{"compound": "wurtzite GaN", "space_group": "P63mc", "system": "P on N's site next to a vacancy of N, net spin 1 μB at charge 0 and 0 μB at charge -1", "method": "r²SCAN", "remark": "such barriers missed their lab check, and real ones can be far lower", "classical electron capture barrier at charge 0 from the configuration coordinate diagram [eV]": 0.12, "Marcus barrier for electron capture in charge state 0 [eV]": 0.12, "classical thermal barrier for hole capture from the 1D configuration-coordinate model, starting charge state -1 [eV]": 1.48, "Marcus barrier for hole capture in charge state -1 [eV]": 1.06}
{"compound": "titanium disilicide (TiSi2)", "space_group": "Fddd, no. 70", "system": "point defect Sb_Si", "method": "r²SCAN", "remark": "not checked against measurements", "dissolution energy of Sb with elemental bulk Sb and Si as reference states [eV]": 1.11}
{"compound": "monolayer SnS2 on a polar monolayer of α-In2Se3-type Al2Se3", "system": "1×1 on 1×1 cells, the polar layer strained to fit, the polar layer's dipole towards SnS2, which lies on its fourfold side", "method": "r2SCAN+rVV10", "remark": "not checked against measurements; rough, as the gap is nearly or fully closed", "vacuum-aligned VBM (top-side vacuum, at fractional distance 0.17 from Γ to M) [eV]": -5.185, "wavefunction weight on layer 1 from the bottom at the valence band edge Ev [%]": 100, "wavefunction weight on layer 2 from the bottom at the valence band edge Ev [%]": 0.00, "CB edge position (M point) vs. top vacuum level [eV]": -5.181, "share of the CBM partial charge density in layer 1 from the bottom [%]": 2, "share of the CBM partial charge density in layer 2 from the bottom [%]": 98}
{"compound": "(0001)-oriented β-Si3N4 with 6.0 F per nm² and 6.0 NH per nm²", "system": "C atom (in C4H10Al; bonded to 3 H and C; one of 2 alike) of reacted AlEt3 (split into C4H10AlF (with F from the slab, on F) and C2H5 (on Si)), coverage 0.67 per nm²", "method": "r2SCAN ΔSCF on r2SCAN+rVV10 geometries", "remark": "its lab check passed, but had no case like this; other products may be lower", "C 1s BE (vs. E_vac of the adsorbate-free surface, one-point calibration to experiment) [eV]": 289.81}